When Ti2ZnGe [I4/mmm] is calculated with mBEEF, the DOS near EF (about ±0.2 eV) is 0.621 states/eV per atom and the Fermi-surface average of vF is 3.929 10⁵ m/s.

We ran PBEsol on ZrCo2P2 [P-3m1] (at 1.5 GPa) and found that its DOS near EF (about ±0.2 eV) is 0.822 states/eV per atom.

We ran LDA on Fe7Pd [Im-3m] and found that its DOS near EF (about ±0.2 eV) is 1.191 states/eV per atom, its spin polarization near the Fermi level is 4.10 % and its max. atomic spin moment ms is 2.315 μ_B.

We ran r2SCAN-L on Zr2PdAl3 [R-3m] and found that its DOS near EF (about ±0.2 eV) is 0.964 states/eV per atom.

We ran PBEsol on TiWCAs [P-6m2] and found that its DOS near EF (about ±0.2 eV) is 0.396 states/eV per atom, its isotropic shear modulus μ (Hill approximation) is 118.9 GPa, its Hill-averaged Young's modulus is 302.9 GPa, its elastic stiffness constant C11 is 360.5 GPa, its elastic stiffness constant C12 is 115.9 GPa and its elastic stiffness constant C13 is 175.9 GPa.

We ran optB88-vdW on Ti2CuGe [P4/mmm] (+0.5% biaxial strain parallel to (001)) and found that its DOS near EF (about ±0.2 eV) is 1.010 states/eV per atom, its Fermi-surface average of vF is 2.485 10⁵ m/s, its energy relative to the unstrained structure is 0.222 meV/atom and its average in-plane normal stress (+ tensile, − compressive) is 0.510 GPa.

When HfTiTa4 [F-43m] (at the lattice parameters of HfZrTa4) is calculated with r2SCAN+rVV10+SOC, the DOS near EF (about ±0.2 eV) is 2.251 states/eV per atom.

When InAl2P2Sb [P3m1] (on the lattice of GaAl2P2Sb) is calculated with PBEsol, the DOS near EF (about ±0.2 eV) is 0.169 states/eV per atom.

We ran r2SCAN-L on SrPd5 [P6/mmm] and found that its DOS near EF (about ±0.2 eV) is 0.947 states/eV per atom.

We ran HSE06 on Pt5Ag [Cmmm] and found that its DOS near EF (about ±0.2 eV) is 0.652 states/eV per atom.

We ran PBEsol+SOC on TaNb5 [Cmmm] and found that its DOS near EF (about ±0.2 eV) is 1.492 states/eV per atom.

We ran r2SCAN on Hf4Al2CF [P-3m1] (at the lattice parameters of Hf4Al2CN) and found that its DOS near EF (about ±0.2 eV) is 0.341 states/eV per atom.

When LuTaC2 [R-3m] is calculated with PBEsol, the DOS near EF (about ±0.2 eV) is 0.161 states/eV per atom, the Fermi-surface average of vF is 5.417 10⁵ m/s, the isotropic shear modulus μ (Hill approximation) is 178.9 GPa, the Hill-averaged Young's modulus is 428.2 GPa, the elastic stiffness constant C11 is 477.1 GPa and the elastic stiffness constant C12 is 110.8 GPa.

When SrPb2Bi [P4/mmm] (+0.8% biaxial strain in the (110) plane) is calculated with LDA (VWN) (remark: doubtful), the DOS near EF (about ±0.2 eV) is 0.566 states/eV per atom.

We ran r2SCAN on Zr2WSi2 [P4/mbm] and found that its DOS near EF (about ±0.2 eV) is 0.308 states/eV per atom.

When PdNi2Al [P4/mmm] is calculated with HISS (remark: doubtful: the cell isn't fully relaxed), the DOS near EF (about ±0.2 eV) is 0.339 states/eV per atom, the spin polarization near the Fermi level is -34.71 % and the max. atomic spin moment ms is 0.784 μ_B.

When Y3LiNiCuAl3 [P-6] is calculated with PBEsol, the DOS near EF (about ±0.2 eV) is 0.868 states/eV per atom, the isotropic shear modulus μ (Hill approximation) is 34.49 GPa, the Hill-averaged Young's modulus is 89.58 GPa, the elastic stiffness constant C11 is 109.6 GPa, the elastic stiffness constant C12 is 48.07 GPa and the elastic stiffness constant C13 is 60.07 GPa.

We ran HSEsol+SOC on WAg2Ni [Pmmm] and found that its DOS near EF (about ±0.2 eV) is 0.529 states/eV per atom and its Fermi-surface average of vF is 4.009 10⁵ m/s.

We ran r2SCAN+SOC on HfAuCuAl [F-43m] and found that its DOS near EF (about ±0.2 eV) is 0.302 states/eV per atom and its Fermi-surface average of vF is 7.434 10⁵ m/s.

We ran mBEEF on Mg2Hf4CN [P-3m1] and found that its DOS near EF (about ±0.2 eV) is 0.500 states/eV per atom.

When HfCuSn [P63mc] (uniaxial [1-100] strain of +1%) is calculated with HSE06, the DOS near EF (about ±0.2 eV) is 0.227 states/eV per atom, the energy relative to the unstrained structure is 0.911 meV/atom and the σ (uniaxial, tension positive) is 1.602 GPa.

When TiF [R-3m] (at a pressure of 3 GPa) is calculated with r2SCAN+D3(BJ)-ATM, the DOS near EF (about ±0.2 eV) is 0.316 states/eV per atom and the Fermi-surface average of vF is 1.631 10⁵ m/s.

We ran optB86b-vdW on BaSrCaFeO5 [Imm2] (at a pressure of 8 GPa) and found that its DOS near EF (about ±0.2 eV) is 0.368 states/eV per atom and its spin polarization near the Fermi level is -83.21 %.

We ran PBEsol on Ti2AuZn [I4/mmm] (on the lattice of Ti2PdZn) and found that its DOS near EF (about ±0.2 eV) is 1.021 states/eV per atom, its Fermi-surface average of vF is 4.168 10⁵ m/s, its direction-averaged Drude plasma frequency is 5.990 eV, its free-carrier plasma energy in the ab plane is 6.551 eV, its intraband plasma energy for polarisation parallel to the c axis is 4.671 eV and its ⟨ρλ⟩ (orientational average) is 6.578 10⁻¹⁶ Ω m².